crystal; symmetry; theory; effective mass of electrons [m_0]
MgAsO3; R-3; TASK; 0.65